{"compound": "TiNb3Mo4", "space_group": "No. 47", "method": "PET-OMat-S (machine-learned potential)", "bulk modulus B0 [GPa]": 197}